DFT results

Task: estimate the rSCAN result for Ti2CoRuPt2Al2 (C222).
Answer: magnetization M 0.22 μB/atom

Task: estimate the LDA result for Ga5P4As (R3m).
Answer: cell volume per atom 20.2 Å³/atom

Task: estimate the r2SCAN result for Cd3PbS3Te (P3m1, no. 156).
Answer: formation energy -0.62 eV per atom

Task: estimate the r2SCAN result for CoCuAl2 (Fm-3m, no. 225).
Answer: formation energy -0.33 eV per atom

Q: What does MACE-MPA-0 (machine-learned potential) give for Zr4NiCo (I422, no. 97) (remark: without LO-TO splitting)?
A: The highest phonon wavenumber at q = 0 (without LO–TO splitting) is 180 cm-1.

Task: estimate the WC result for SiC (P42/mnm, no. 136) (+0.8% (001) biaxial strain).
Answer: energy relative to the unstrained structure 1.596 meV per atom and mean in-plane stress σ∥ (positive = tensile) 3.644 GPa

Task: estimate the LDA result for Cs4Cd2SnSi (Amm2).
Answer: elastic Debye temperature θD 109.1 K

Task: estimate the MACE-MPA-0 (machine-learned potential) result for ZnGa2Se4 (P-42m, no. 111).
Answer: cell volume per atom 25.3 Å³/atom

Q: What does PET-OMAD-S (machine-learned potential) give for WV3C4 (Amm2, no. 38) (remark: without LO-TO splitting)?
A: The highest phonon wavenumber at q = 0 (without LO–TO splitting) is 699 cm-1.

Task: estimate the HSE12 result for Pb3HgSe2Te2 (P3m1, no. 156).
Answer: effective mass of electrons 0.16 m_0

Q: What does PET-OMat-S (machine-learned potential) give for TaHf4VC3 (P3m1, no. 156)?
A: The formation energy is -0.59 eV per atom.

Task: estimate the r2SCAN result for MgScNS (P4/mmm).
Answer: Γ-point frequency of the computational cell's topmost phonon branch 504.9 cm-1

Task: estimate the PBEsol result for InB4P4Sb (I-4, no. 82).
Answer: B0 127 GPa

Q: What does PBEsol give for Ca2MgF6 (I4/mmm, no. 139)?
A: The effective mass of electrons is 0.58 m_0.

Q: What does HSE06 give for Cs3Rb3ZnHg2Te3 (Imm2, no. 44)?
A: The calculated band gap is 2.46 eV.

Task: estimate the PBEsol result for W5Nb3 (Pm).
Answer: B0 259 GPa